Computed values

formula; space group; case; functional; remark; result
LaYInAl; F-43m; -; DFT (PBEsol); -; "density of states within about 0.2 eV of the Fermi level 0.468 states/eV per atom; mean Fermi velocity 4.601 10⁵ m/s; shear modulus (Hill average) 29.23 GPa; Young's modulus (Hill average) 75.42 GPa; elastic constant C11 75.20 GPa; elastic constant C12 52.18 GPa"
Y₃As₂Bi; P-3m1; -1.6% biaxial strain in the (0001) plane; OFR2; -; "density of states within about 0.2 eV of the Fermi level 0.212 states/eV per atom; energy relative to the unstrained cell 5.609 meV/atom; mean in-plane stress, positive in tension -1.993 GPa"
Sr₂CaAg₃; P4/mmm; -; hybrid DFT (HSE06); -; density of states within about 0.2 eV of the Fermi level 0.676 states/eV per atom
LaAu₄Sb; F-43m; -; DFT (PBEsol); doubtful: the average over energy may be far from the value at the Fermi level itself, and can even change the other way; density of states within about 0.2 eV of the Fermi level 0.293 states/eV per atom
MoW₂AlN₄; P3m1; -; DFT (PBEsol); -; "density of states within about 0.2 eV of the Fermi level 0.571 states/eV per atom; shear modulus (Hill average) 80.24 GPa; Young's modulus (Hill average) 219.2 GPa; elastic constant C11 368.4 GPa; elastic constant C12 166.6 GPa; elastic constant C13 215.9 GPa"
TaW₂Ga; P4/mmm; on the lattice of TaV2Ga; WC; -; "density of states within about 0.2 eV of the Fermi level 0.722 states/eV per atom; mean Fermi velocity 3.851 10⁵ m/s"
Ti₂SnN; R3m; -; WC; -; "density of states within about 0.2 eV of the Fermi level 0.615 states/eV per atom; mean Fermi velocity 3.591 10⁵ m/s"
Nb₃C₂; P4/mbm; on the lattice of Nb3B2; AM05; -; density of states within about 0.2 eV of the Fermi level 0.486 states/eV per atom
ZrTiAg2Si4; P4mm; -; DFT-LDA; -; density of states within about 0.2 eV of the Fermi level 0.397 states/eV per atom
ordered Zr₂PSe₁.₅S₀.₅; Pm; -2.25% uniaxial strain along [100], other dimensions held; DFT-LDA; doubtful; density of states within about 0.2 eV of the Fermi level 0.360 states/eV per atom
NaCl-type GaP; -; -; PBEsol+SOC; -; "density of states within about 0.2 eV of the Fermi level 0.526 states/eV per atom; mean Fermi velocity 8.221 10⁵ m/s"
B2 RhIn; -; +0.8% biaxial strain in the (110) plane; hybrid DFT (HSE06); -; "density of states within about 0.2 eV of the Fermi level 0.424 states/eV per atom; mean Fermi velocity 5.180 10⁵ m/s; energy relative to the unstrained cell 1.708 meV/atom; mean in-plane stress, positive in tension 1.823 GPa"
CoAl₅; Pmmm; -; DFT-LDA; -; density of states within about 0.2 eV of the Fermi level 0.451 states/eV per atom
Mo₂Co; I4/mcm; on the lattice of Ta2Co; rVV10; -; density of states within about 0.2 eV of the Fermi level 1.291 states/eV per atom
Ba₂SrRuO₆; I4/m; -1% biaxial strain in the (001) plane; r²SCAN+D3(BJ); not the ground state; "density of states within about 0.2 eV of the Fermi level 0.424 states/eV per atom; spin polarisation near the Fermi level 99.99 %; largest spin moment on one atom 1.188 μB"
VTi2W3; P4/mmm; -; hybrid DFT (HSE06); -; density of states within about 0.2 eV of the Fermi level 1.094 states/eV per atom
TaWSi₂; Amm2; -; DFT (PBEsol); -; "density of states within about 0.2 eV of the Fermi level 0.562 states/eV per atom; mean Fermi velocity 3.564 10⁵ m/s; shear modulus (Hill average) 93.29 GPa; Young's modulus (Hill average) 245.0 GPa; Drude plasma energy (mean over directions) 3.988 eV; resistivity times mean free path, ρλ (mean over directions) 13.64 10⁻¹⁶ Ω m²"
VCrO2; R-3m; -; DFT (PBEsol); not the ground state; "density of states within about 0.2 eV of the Fermi level 0.737 states/eV per atom; mean Fermi velocity 2.713 10⁵ m/s; spin polarisation near the Fermi level 10.88 %; largest spin moment on one atom 2.142 μB"
TiRh₂Al₃; P4/mmm; -; DFT (PBEsol); -; "density of states within about 0.2 eV of the Fermi level 0.421 states/eV per atom; shear modulus (Hill average) 90.74 GPa; Young's modulus (Hill average) 230.2 GPa; elastic constant C11 294.6 GPa; elastic constant C12 92.32 GPa; elastic constant C13 131.4 GPa"
Al₄PtNi; Cmmm; -; MVS; -; density of states within about 0.2 eV of the Fermi level 0.321 states/eV per atom
MgAgInSn; P3m1; on the lattice of MgPdInSn; DFT-LDA; -; "density of states within about 0.2 eV of the Fermi level 0.301 states/eV per atom; mean Fermi velocity 9.144 10⁵ m/s"
Lu₆In₂O; Fm-3m; -; DFT (r2SCAN); -; "density of states within about 0.2 eV of the Fermi level 0.891 states/eV per atom; Poisson's ratio (Hill average) 0.262; longitudinal speed of sound in a polycrystal 3.576 km/s; transverse speed of sound in a polycrystal 2.030 km/s; elastic Debye temperature 235.8 K"
PtAu₂Cu; Cmmm; -; MS2; -; "density of states within about 0.2 eV of the Fermi level 0.334 states/eV per atom; mean Fermi velocity 7.811 10⁵ m/s"
ordered LaTe₀.₅S₀.₅; R3m; on the lattice of Y2TeS; hybrid DFT (HSE06); -; density of states within about 0.2 eV of the Fermi level 0.092 states/eV per atom
HfNbCu; P4/nmm; -; DFT (r2SCAN); -; "density of states within about 0.2 eV of the Fermi level 0.772 states/eV per atom; Drude plasma energy (along c) 3.584 eV; resistivity times mean free path, ρλ (mean over directions) 8.802 10⁻¹⁶ Ω m²; resistivity times mean free path, ρλ (in the basal plane) 6.913 10⁻¹⁶ Ω m²; resistivity times mean free path, ρλ (along c) 19.42 10⁻¹⁶ Ω m²"
Pd₅InAs; P4/mmm; -; r²SCAN+D3(BJ)-ATM; -; density of states within about 0.2 eV of the Fermi level 0.166 states/eV per atom
AgTlSe₂; R-3m; +1.2% biaxial strain in the (11-20) plane; mBEEF; -; "density of states within about 0.2 eV of the Fermi level 0.612 states/eV per atom; mean Fermi velocity 4.602 10⁵ m/s; energy relative to the unstrained cell 1.541 meV/atom; mean in-plane stress, positive in tension 0.624 GPa"
alpha-Sr₂VO₄; -; +0.8% biaxial strain in the (100) plane; r²SCAN+D3(BJ)-ATM; -; "density of states within about 0.2 eV of the Fermi level 0.273 states/eV per atom; spin polarisation near the Fermi level 97.20 %; largest spin moment on one atom 0.854 μB; energy relative to the unstrained cell 1.473 meV/atom; mean in-plane stress, positive in tension 2.255 GPa"
La₂PdCuGe₂; P-6m2; +2.4% uniaxial strain along [1-100], other dimensions held; hybrid DFT (HSE06); -; "density of states within about 0.2 eV of the Fermi level 0.373 states/eV per atom; energy relative to the unstrained cell 5.930 meV/atom; uniaxial stress, positive in tension 3.467 GPa"
SrMgAl₄; P6/mmm; +2% uniaxial strain along [11-20], other dimensions held; SCAN; -; density of states within about 0.2 eV of the Fermi level 0.454 states/eV per atom
Sc₂CAs; P6₃/mmc; -; LDA (VWN); -; density of states within about 0.2 eV of the Fermi level 0.256 states/eV per atom
Hf6N2O; P-31m; -; r²SCAN+rVV10; -; density of states within about 0.2 eV of the Fermi level 0.629 states/eV per atom